Calculated properties

GGA-PBE predicts that NbMoRu6 [P4/mmm] (+3% biaxial strain in the (001) plane) has a N(E) within ~0.2 eV of E<sub>F</sub> of 1.099 states/eV per atom, an E(ε) − E(0) of 28.05 meV/atom and an average in-plane stress (tensile positive) of 10.05 GPa.
rev-vdW-DF2 predicts that Co<sub>3</sub>Pt<sub>2</sub>Ni<sub>3</sub> [No. 99] has a N(E) within ~0.2 eV of E<sub>F</sub> of 1.202 states/eV per atom, a spin polarisation near the Fermi level of -58.22 % and a maximum local spin moment of 1.766 μ_B.